{"formula": "pyridine adsorbed on Ge(100)-(2×1), with one SH and one H on each dimer, and every SH on the same side of the row", "case": "adsorbed as the whole molecule, 0.78 per square nanometre", "xc": "ωB97M-V//r²SCAN+rVV10", "remark": "not checked against measurements; at best metastable, as a reacted form is lower in r2SCAN+rVV10", "adsorption energy E_ads (negative = exothermic) [eV]": -0.52}